Q: What does transition-state theory on HSE06-D3(BJ)//r2SCAN+rVV10 give for the reaction C-H* + MoO2Cl2 → C-MoO2Cl* + HCl (ligand exchange on a hydrogen-ended surface) on diamond(111), with one H on each top C atom (in-plane supercell area 0.88 nm²) (remark: not checked against measurements)?
A: The log10 of the rate of crossing the barrier in s⁻¹ (from the gas at 1 Torr, per free site, 100 °C) is -40.7, the log10 of the rate of crossing the barrier in s⁻¹ (from the gas at 1 Torr, per free site, 200 °C) is -31.7, the log10 of the rate of crossing the barrier in s⁻¹ (from the gas at 1 Torr, per free site, 300 °C) is -25.8 and the log10 of the rate of crossing the barrier in s⁻¹ (from the gas at 1 Torr, per free site, 400 °C) is -21.7.

Q: What does r2SCAN on PBEsol geometries give for Cu randomly substituted for Al in AlCu (C2/m) (c = 12.0/100 per lattice site, or 24% relative to Al sites only) (remark: a cell changed shape, which a film might not allow)?
A: The density of states at the Fermi level is 0.25 states/(eV atom).

Q: What does transition-state theory on optB88-vdW//r2SCAN+rVV10 give for the reaction O-H* + HfCl4 → O-HfCl3* + HCl at a full inhibitor layer of (dimethylamino)trimethylsilane (bound by SiMe3(NMe2) + H* → SiC3H9* + C2H7N; 2.8 per nm²) on a-SiO2 with an OH site density of 4.1 sites/nm² (supercell area 1.45 nm², p_gas = 10 Pa) (remark: not checked against measurements; one patch of a glass that a learned potential made; the slab has a lower form; with estimated vibrations)?
A: The Arrhenius activation energy of the reaction from the adsorbed state (250 °C) is 1.20 eV, the log10 of the rate constant of the reaction from the adsorbed state in s⁻¹ (250 °C) is 0.0, the log10 of the reverse rate constant in s⁻¹ (250 °C) is 6.7 and the log10 of the reaction probability per collision (250 °C) is -11.2.

Q: What does PBE0-D3(BJ)//ωB97X-D3(BJ) give for the gas-phase ion-pair formation e⁻ + IrCp(CO)(NCMe) → IrCp(NCMe)⁻ + CO⁺ + e⁻ (NCMe: acetonitrile) (remark: not checked against measurements)?
A: The thermochemical threshold energy at 0 K is 16.05 eV.

Task: estimate the ωB97M-V//ωB97X-D3(BJ) result for the gas-phase dissociation SnMe3(NC4H8) → SnMe2(NC4H8) + CH3 (ligand: pyrrolidino) (remark: not checked against measurements).
Answer: bond dissociation energy at 0 K 2.86 eV

Q: What does r2SCAN give for interstitial-type H defect near the boundary of non-crystalline HfO2 on non-crystalline InGaZnO4 (within amorphous InGaZnO4, 5.4 Å off interface 2, attached to 1 O in charge state q = +1, to 1 O in charge state q = -1) (remark: one site in one model; one charge is only metastable; the glass itself may hold the carrier; the H stays a proton, with its electrons on the stack's own atoms; its depth differs with its charge; the same calculation in HSE06 missed its lab check)?
A: The transition level above valence band of amorphous InGaZnO4 (+1/-1) is 2.40 eV.

Task: estimate the transition-state theory on r2SCAN+rVV10 result for the reaction HfI4 → HfI4* (between the inhibitors) at a full inhibitor layer of bis(dimethylamino)dimethylsilane (bound by SiMe2(NMe2)2 → SiC6H17N2* + ½ H2; 1.9 per nm²) on bare Ru(0001) surface (supercell area 1.57 nm², p_gas = 10 Pa) (remark: not checked against measurements; from a constrained structure, not a true saddle; the inhibitors move aside, over an unknown barrier; the top may be a constrained point on the way into the layer; with estimated vibrations).
Answer: Arrhenius activation energy of the reaction from the adsorbed state (250 °C) 0.40 eV, log10 of the prefactor of the reaction from the adsorbed state in s⁻¹ (250 °C) 12.7, log10 of the rate constant of the reaction from the adsorbed state in s⁻¹ (250 °C) 8.9, log10 of the reverse rate constant in s⁻¹ (250 °C) -12.9 and log10 of the reaction probability per collision (250 °C) -5.2

Task: estimate the CCSD(T)//ωB97X-D3(BJ) result for the gas-phase dissociative ionization e⁻ + AlCp → Al + Cp⁺ + 2 e⁻ (remark: not checked against measurements).
Answer: thermochemical threshold energy at 0 K 12.40 eV

Q: What does r2SCAN on PBEsol geometries give for antisite disorder in Al2Y (Fd-3m) (long-range order parameter 0.01, where 1 is ordered and 0 random) (remark: the lattice partly rebuilt itself on relaxing; a cell changed shape, which a film might not allow)?
A: The density of states at the Fermi level is 0.54 states/(eV atom) and the energy above the perfect crystal is 0.293 eV/atom.

Task: estimate the r2SCAN result for an O vacancy near the interface of amorphous HfO2 on amorphous In2O3 (2.6 Å into the amorphous In2O3 from interface 2, total charge +1, reaction: H in the O vacancy → the vacancy + H on a nearby anion) (remark: one path at one site in one model; may include a change elsewhere in the stack; only H's modes are counted; not checked against measurements).
Answer: zero-point correction to the forward barrier (with hydrogen) -0.082 eV, zero-point correction to the forward barrier (with deuterium) -0.058 eV, zero-point correction to the reverse barrier (with hydrogen) -0.212 eV, zero-point correction to the reverse barrier (with deuterium) -0.150 eV, zero-point correction to the reaction energy (with hydrogen) 0.130 eV and zero-point correction to the reaction energy (with deuterium) 0.092 eV

Task: estimate the CCSD(T)//ωB97X-D3(BJ) result for the gas-phase dissociation BF2(NH2) → BF(NH2) + F (remark: not checked against measurements).
Answer: bond dissociation energy at 0 K 7.31 eV

Task: estimate the rev-vdW-DF2//r2SCAN+rVV10 result for the reaction Mo(C6H6)2 → Mo(C6H6)* + C6H6 on Cu2O(100) with 5.6 bridging OH per nm² (a model of copper's native oxide) (1.43 nm² cell) (remark: r2SCAN+rVV10 missed its lab check on barriers; a higher saddle may lie on the way; a lower path may exist; a structure isn't fully relaxed; an unconfirmed saddle; its electronic state is in doubt).
Answer: transition-state energy (relative to the separated reactants) 0.89 eV

Q: What does DD-RSH-CAM give for Cr at the W position in 2H-S2W (P63/mmc) (remark: a charge may not be stable; this method missed its lab check)?
A: The lowest stable charge is -2 e.

Q: What does transition-state theory on optB88-vdW//r2SCAN+rVV10 give for HfI4 adsorbed on a full inhibitor layer of 3-hexyne (bound by hexyne → C6H9* + ½ H2; 3.4 per nm²) on bare W(110) surface (in-plane cell area 1.48 nm²) (remark: not checked against measurements; with estimated vibrations)?
A: The log10 of the rate constant of molecular desorption in s⁻¹ (150 °C) is 10.4, the log10 of the rate constant of molecular desorption in s⁻¹ (250 °C) is 11.8 and the log10 of the rate constant of molecular desorption in s⁻¹ (350 °C) is 12.8.

Q: What does ωB97M-V/C-PCM//B3LYP-D4 give for the aqueous cleavage of the Si-C bond of Si(OH)2F-CH2SiH3 (a cluster model of SiC or SiCO) by HF2⁻ (3 further explicit waters, etchant at 1 mol/L, associative path) (remark: this method missed its lab check)?
A: The Gibbs energy of the reactant complex relative to the separated reactants (25 °C) is 12.2 kJ/mol, the Gibbs energy of the first transition state relative to the separated reactants (Si-F forms and H transfer, 25 °C) is 70.4 kJ/mol, the Gibbs energy of the intermediate relative to the separated reactants (adduct, 25 °C) is 29.2 kJ/mol, the Gibbs energy of the second transition state relative to the separated reactants (Si-C breaks and H transfer, 25 °C) is 144.7 kJ/mol and the Gibbs energy of the product complex relative to the separated reactants (25 °C) is -89.4 kJ/mol.

Q: What does r2SCAN give for Bi substituted at the Ti position in non-crystalline Ti42C17N41 (site-averaged) (remark: a learned potential made the glass)?
A: The Bader charge of Bi is 1.27 e, the Bader volume of Bi is 17.6 Å³, the magnetic moment of Bi is 0.0 μB and the distance from Bi to its nearest atom is 2.23 Å.

Q: What does r2SCAN+rVV10//rev-vdW-DF2 give for the reaction Si2H6* → SiH3SiH2* + H* on Si-terminated C54-TiSi2(111) (remark: not checked against measurements)?
A: The reaction energy (each species adsorbed separately) is -0.36 eV.

Q: What does r2SCAN+rVV10 give for anatase-type TiO2 containing 2 interstitial H and 1 Ti-site Ca for every 16 formula units (most stable configuration found, fully relaxed cell, C2 symmetry) (remark: not checked against measurements)?
A: The mean bond length of Ti is 1.941 Å, the effective coordination number of Ti is 5.7, the mean bond length of Ca is 2.239 Å, the effective coordination number of Ca is 6, the mean bond length of H is 0.970 Å and the effective coordination number of H is 1.

Task: estimate the PBEsol result for the solute In on the (111) surface of Pd (Fm-3m) (unreconstructed, with the B step (close-packed, with a triangular microfacet), on the vicinal (332) surface with terraces 12.7 Å wide, one In per 8.2 Å of step, relative to In in place of a top-layer Pd atom in the terrace's middle) (remark: not checked against measurements).
Answer: site energy (in place of a step-edge Pd atom) -0.09 eV, site energy (in place of a top-layer Pd atom at the step's foot) 0.16 eV, site energy (attached to the step as an adatom, with the extra Pd atom at the bulk's energy) 0.30 eV and site energy (as an adatom on the terrace, with the extra Pd atom at the bulk's energy) 1.06 eV

Task: estimate the optB88-vdW//rev-vdW-DF2 result for surface-bound CHC(CH)NCH on silicon-terminated CoSi2(111) (remark: the same calculation in rev-vdW-DF2 missed its lab check).
Answer: formation energy (against CH4(g), NH3(g) and H2(g)) 5.90 eV

Q: What does LDA give for rutile TiO2 ((110) film at +3% biaxial strain, space group Ima2, the ideal rutile cell's axes a ≤ b, single domain at 0 K and fixed strain) (remark: the same calculation in r2SCAN+rVV10 missed its lab check; the cell is polar, so this may be a frozen ferroelectric's response; undoped rutile TiO2 comes out much too soft)?
A: The mean static permittivity is 194, the static permittivity normal to the film is 88.0, the static permittivity along a is 120, the static permittivity along b is 120 and the static permittivity along c is 342.

Q: What does rev-vdW-DF2 give for Al(hfac)Cl2 adsorbed on Al-terminated θ-CuAl2(001) (hfac: hexafluoroacetylacetonate) (remark: this method missed its lab check on binding energies)?
A: The harmonic free energy of adsorption at 10 Pa (200 °C) is -1.15 eV, the harmonic free energy of adsorption at 10 Pa (300 °C) is -0.84 eV and the harmonic free energy of adsorption at 10 Pa (400 °C) is -0.54 eV.

Q: What does r2SCAN + spin-orbit coupling give for Zr3Al3C5 (P63/mmc) (r2SCAN structure)?
A: The product ρλ of resistivity and mean free path (constant mean free path, along a) is 22.4 ×10⁻¹⁶ Ω m², the product ρλ of resistivity and mean free path (constant mean free path, along c) is 1430 ×10⁻¹⁶ Ω m² and the product ρλ of resistivity and mean free path (constant mean free path, from the conductivity's mean over directions) is 33.3 ×10⁻¹⁶ Ω m².

Q: What does r2SCAN-D4/SMD//B3LYP-D4 with no outer waters give for the aqueous equilibrium [Co(C2H8N2)(H2O)4]²⁺ + C2H8N2 ⇌ [Co(C2H8N2)2(H2O)2]²⁺ + 2 H2O (ligand, in any protonation state: ethylenediamine) (remark: the same calculation in ωB97M-V/SMD missed its lab check; the method's mean absolute error on like measurements is 8.8 log units)?
A: The log10 of the binding constant at 25 °C is 9.7.